1. amorphous InGaO_x (In/Ga = 3/1), In atom (bonded to 5 O; 2.98 Å from the defect) at an O vacancy with one H 3.6 Å away (charge -1; as H on metal; the missing O was bonded to 3 In and 1 Ga; the metals nearest to the vacant site are Ga at 1.3 Å, In at 1.7 Å, In at 2.6 Å, In at 2.6 Å and In at 3.7 Å): LAK on r2SCAN geometries (remark: such values missed their lab check, which had only other elements; a learned potential made the glass; metals trap two of the electrons, and in HSE06 such forms are almost never as stable as charge +1) nuclear quadrupole interaction constant C_Q(¹¹⁵In) 371 MHz
2. amorphous InZnO_x (In/Zn = 5/1), In atom (bonded to 6 O; 2.65 Å from the defect) (the lower in coupling of 2 such) at interstitial H (charge -1; as a hydroxyl; nearest metals Zn at 2.4 Å, In at 2.6 Å, In at 2.6 Å, In at 2.7 Å and In at 2.9 Å): LAK on r2SCAN geometries (remark: such values missed their lab check, which had only other elements; a learned potential made the glass; metals trap two of the electrons, and in HSE06 such forms are almost never as stable as charge +1; includes a lasting rearrangement of the glass) nuclear quadrupole interaction constant C_Q(¹¹⁵In) -208 MHz
3. amorphous multicomponent oxide with In, Ga and Zn cations in a mole ratio of 3:2:1, In atom (neighbours O at 2.05, 2.06, 2.15, 2.18 and 2.28 Å; nearest metal Ga at 2.86 Å; 2.43 Å from the defect) at an O vacancy (charge +2; the missing O was bonded to 4 In; nearest metals In at 2.3 Å, In at 2.4 Å, In at 2.6 Å, In at 2.7 Å and Ga at 3.3 Å): LAK on r2SCAN geometries (remark: such values missed their lab check, which had only other elements; a learned potential made the glass; the structure isn't a minimum in HSE06) nuclear quadrupole interaction constant C_Q(¹¹⁵In) 260 MHz, quadrupole asymmetry parameter η 0.74
4. amorphous multicomponent oxide with In, Ga and Zn cations in a mole ratio of 10:1:1, In atom (bonded to 5 O; 3.86 Å from the defect) at interstitial H (charge -1; as a hydroxyl; nearest metals In at 2.7 Å, In at 2.8 Å, In at 2.8 Å, In at 3.0 Å and In at 3.0 Å): LAK on r2SCAN geometries (remark: such values missed their lab check, which had only other elements; a learned potential made the glass; metals trap two of the electrons, and in HSE06 such forms are almost never as stable as charge +1; includes a lasting rearrangement of the glass) nuclear quadrupole interaction constant C_Q(¹¹⁵In) 229 MHz
5. amorphous InGaO_x (In/Ga = 1/1), In atom (bonded to 6 O; 3.44 Å from the defect) at an O vacancy holding one H (charge +1; as H on metal; the missing O was bonded to 2 In and 2 Ga; nearest metals Ga at 1.6 Å, In at 2.2 Å, In at 2.3 Å, Ga at 2.6 Å and Ga at 3.6 Å): HSE06 on r2SCAN geometries (remark: such values missed their lab check, which had only other elements; a learned potential made the glass; the sign means little, as η is near 1) nuclear quadrupole interaction constant C_Q(¹¹⁵In) 248 MHz
6. amorphous In-Zn oxide (In:Zn = 1:3), In atom (bonded to 5 O at 2.09 to 2.15 Å), defect-free, quenched sample 7: DFT (r2SCAN) (remark: such values missed their lab check, which had only other elements; a learned potential made the glass) nuclear quadrupole interaction constant C_Q(¹¹⁵In) 192 MHz, quadrupole asymmetry parameter η 0.15
7. amorphous multicomponent oxide with In, Ga and Zn cations in a mole ratio of 5:1:6, In atom (neighbours O at 2.05, 2.08, 2.12, 2.18 and 2.21 Å; nearest metal In at 3.03 Å; 2.67 Å from the defect) at interstitial H (charge +1; as a hydroxyl; nearest metals In at 2.6 Å, In at 2.7 Å, In at 2.7 Å, Zn at 2.9 Å and Ga at 2.9 Å): DFT (r2SCAN) (remark: such values missed their lab check, which had only other elements; a learned potential made the glass; includes a lasting rearrangement of the glass) nuclear quadrupole interaction constant C_Q(¹¹⁵In) -250 MHz, quadrupole asymmetry parameter η 0.38
8. amorphous InZnO_x (In/Zn = 1/2), In atom (bonded to 6 O; 3.92 Å from the defect) at an O vacancy (charge +2; the missing O was bonded to 2 In and 1 Zn; nearest metals In at 2.1 Å, Zn at 2.2 Å, In at 2.3 Å, Zn at 2.6 Å and Zn at 3.2 Å): LAK on r2SCAN geometries (remark: such values missed their lab check, which had only other elements; a learned potential made the glass) nuclear quadrupole interaction constant C_Q(¹¹⁵In) 201 MHz